Computed values

compound	space group	case	theory	result
triiron aluminide	Immm	-	PET-OMat-S (machine-learned potential)	C44 124.8 GPa; ν (Hill average) 0.337; longitudinal acoustic velocity (polycrystalline average) 5.302 km/s; transverse wave speed c$_{T}$ in a polycrystalline solid 2.630 km/s; Debye temperature from elastic constants 386.6 K
Ga7N3Sb2As2	P1	-	HSE06	E$_{form}$ -0.2 eV atom⁻¹
Au3SnBi3	R-3	(10-11) surface, 13.6 Å film	LDA	D(E) averaged from about 0.2 eV below to about 0.2 eV above E$_{F}$ 0.417 states/eV per atom
Ga$_{2}$Ag$_{2}$SSe$_{3}$	C2	(100) slab, thickness t = 5.4 Å	r²SCAN+D3(BJ)	calculated E$_{g}$ (direct) 1.794 eV
Zn$_{2}$Hg$_{3}$Cd$_{2}$Te$_{7}$	P1	Al at the Hg position (AlHg) (site 3 of 3), substitution level 1/6	vdW-DF3-opt2	calculated highest occupied to lowest unoccupied eigenvalue gap 0.000 eV
IrNbTaTi	F$\bar{4}$3m	neutral Ta vacancy defect (VTa), 32-atom cell, μ$_{i}$ = μ$_{i}$(pure element)	r²SCAN+SOC	formation enthalpy 3.1 eV
Sn$_{4}$MgSe$_{5}$	C2/m	-	SevenNet-l3i5 (machine-learned potential)	compression modulus 47 GPa
LaCo2Ga5	Immm	-	MS-B86bl	D(E) averaged from about 0.2 eV below to about 0.2 eV above E$_{F}$ 0.517 states/eV per atom
In$_{5}$P$_{2}$As$_{2}$Sb	Cm	(010) slab, thickness t = 8.6 Å	MACE-MPA-0 (machine-learned potential)	surface energy per unit area 0.5 J/m^2
W$_{3}$Nb$_{4}$	Fmmm	-	r²SCAN	D(E) averaged from about 0.4 eV below to about 0.4 eV above E$_{F}$ 0.796 states/eV per atom
Ni$_{7}$Ge$_{2}$Si	I4/mmm	(100) slab, thickness t = 5.4 Å	r²SCAN+rVV10	electron work function 4.7 eV
Ni$_{6}$VGe$_{6}$	P6/mmm	(10$\bar{1}$1) slab, thickness t = 7.5 Å	r²SCAN	average distance from each atom to its closest neighbor 2.404 angstrom; height difference between the highest and lowest nuclei in the film 6.232 angstrom; shortest interatomic distance 2.318 angstrom